Calculated properties

Formula  Space group  Case  Theory  Remark  Result
Mg<sub>3</sub>Pt<sub>12</sub>Bi  #123  Ni-for-Pt substitution (site 3 of 5), 1-in-24 replacement  PBEsol  doubtful  M<sub>tot</sub> per cell 0.491 μB
ZnSnF6  R-3  Ga substituting for Sn, 1 in 4  BEEF-vdW  -  M<sub>tot</sub> per cell 1 μB; maximum site-projected spin moment 0.111 μB
BaLaF5  C2/c  K substituting for Ba, 1 in 6  r2SCAN  -  M<sub>tot</sub> per cell 1 μB; maximum site-projected spin moment 0.064 μB
Zn10STe9  Cm  I substituting for Te (site 9 of 9), 5.56% I  PBEsol  doubtful  M<sub>tot</sub> per cell 0.123 μB; maximum site-projected spin moment 0.014 μB
VSnS3Se  Ima2  Cl substituting for Se, 16.7% Cl  HISS  -  M<sub>tot</sub> per cell 7.004 μB; maximum site-projected spin moment 1.811 μB
ScAlN2  P2/m  Cd substituting for Al (site 2 of 2), 1 in 6  TASK  -  M<sub>tot</sub> per cell 0.930 μB; maximum site-projected spin moment 0.134 μB
Ba2Sc2O5  C2/c  N substituting for O (site 2 of 4), 1 in 20  N12  -  M<sub>tot</sub> per cell 0.999 μB; maximum site-projected spin moment 0.589 μB
CsK<sub>2</sub>CdF<sub>5</sub>  #71  neutral vacancy on the F sublattice (next to 2 Cd), 36 atoms per supercell  r2SCAN  -  M<sub>tot</sub> per cell 1 μB; maximum site-projected spin moment 0.063 μB
AgFeI<sub>4</sub>  #82  neutral vacancy on the Fe sublattice, 30 atoms per supercell  revM06  not the ground state  M<sub>tot</sub> per cell 19 μB; maximum site-projected spin moment 3.951 μB
phosphonium bromide  #129  neutral vacancy on the Br sublattice, 48 atoms per supercell  rVV10  -  M<sub>tot</sub> per cell 0.999 μB; maximum site-projected spin moment 0.011 μB
ordered Hg<sub>0.25</sub>Zn<sub>0.75</sub>S<sub>0.75</sub>Se<sub>0.25</sub>  #156  Ag-for-Hg substitution (next to 4 S), x_Ag = 12.5%  TM  doubtful: the moment doesn't fit the electron count, so bands are partly filled on this k-mesh  M<sub>tot</sub> per cell 0.556 μB; maximum site-projected spin moment 0.082 μB
Cd<sub>2</sub>InSbO<sub>6</sub>  #146  Li-for-Cd substitution (3-fold site), 1-in-6 replacement  r2SCAN  doubtful: the moment doesn't fit the electron count, so bands are partly filled on this k-mesh  M<sub>tot</sub> per cell 0.864 μB; maximum site-projected spin moment 0.119 μB